With RPBE, we obtain for Al-substituting Sn at the [001] symmetric tilt Σ5 (310) grain boundary in CsCl-type IrAl (1 solute atom per 0.85 nm²) (remark: not checked against measurements) a Rice-Wang change in work of separation per solute atom, solute at its most stable site on either fracture surface (negative if embrittling) of -1.27 eV.
With GGA-PBEsol, we obtain for interstitial N at the coincidence interface of tetragonal MoSi2(110) with N-terminated TiN(111) (solute coverage 1 atom per 0.71 nm², 4:9 coincidence cell, 0.1° rotation, TiN strained 0.9% and 0.6%) (remark: the same calculation in r2SCAN missed its lab check; an idealized interface, with no sites tried inside the TiN; the fracture surfaces are metastable) a free-surface minus interface segregation energy per solute atom (Rice-Wang, negative = embrittling), with the solute on the MoSi2 fracture surface of -1.80 eV.
With r²SCAN+rVV10, we obtain for Si-doped Mo(110)/bilayer graphene coincidence interface (one solute in every 1.12 nm², 16:22 surface cells coincident, 6.2° twist, graphene lattice strained by -0.1% and -2.6%) (remark: the same calculation in r2SCAN missed its lab check; an idealized interface, with no sites tried inside the graphene) a Rice-Wang strengthening energy per solute atom (negative if embrittling) with the solute on the graphene fracture surface of 5.75 eV and a ΔW_sep per area, solute on the graphene fracture surface of 0.82 J/m2.
Calculations on interfacial Zn in the Cu(111)/TaN(111) coincidence cell (rocksalt TaN terminated by Ta) (solute coverage 1 atom per 0.72 nm², 13:9 coincidence cell, 13.9° rotation, TaN strained -2.3% and -2.3%) with GGA-PBEsol (remark: the same calculation in r2SCAN missed its lab check; an idealized interface, with no sites tried inside the TaN; the partner has distorted; the conductor would break within itself first) yield a change in ideal work of separation per segregant atom, Rice-Wang thermodynamic model, segregant on the Cu fracture surface (negative if embrittling) of -0.19 eV.
With RPBE, we obtain for Y at the fcc Cu Σ5 (310)[001] symmetric tilt GB (1 solute atom per 0.81 nm²) (remark: only its sign in r2SCAN was checked against measurements) a Rice-Wang change in work of separation per solute atom, solute at its most stable site on either fracture surface (negative if embrittling) of 0.64 eV.
Calculations on Mn at the coincidence interface of Ir(111) with Ta-terminated WC-type TaN(0001) (one solute atom per 1.02 nm², matched at 16:13 surface cells, rotated by 13.9°, TaN strained by 2.7% and 2.7%) with r²SCAN (remark: this method missed its lab check; an idealized interface, with no sites tried inside the TaN; the host has moments that may be an artifact; the conductor would break within itself first) yield a free-surface minus interface segregation energy per solute atom (Rice-Wang, negative = embrittling), with the solute on the TaN fracture surface of 0.76 eV and a change in interfacial work of separation ΔW_sep per area, solute on the TaN side after fracture of 0.12 J/m2.
With r²SCAN, we obtain for Rh at the coincidence interface of Cu(111) with Ru(0001) (one solute atom per 0.72 nm², matched at 13:12 surface cells, rotated by 16.1°, Ru strained by -2.7% and -2.7%) (remark: this method missed its lab check; an idealized interface, with no sites tried inside the Ru; the conductor would break within itself first) a change in ideal work of separation per segregant atom, Rice-Wang thermodynamic model, segregant on the Cu fracture surface (negative if embrittling) of 0.14 eV and a ΔW_sep per unit area, solute staying with the Cu slab on separation of 0.03 J/m2.
With RPBE, we obtain for Zr at the Σ11 (113)[1-10] symmetric tilt grain boundary of fcc Rh (1 solute atom per 0.84 nm²) (remark: only its sign in r2SCAN was checked against measurements) a change in ideal work of separation per segregant atom, Rice-Wang thermodynamic model, segregant remaining at its as-fractured site (negative if embrittling) of 0.14 eV.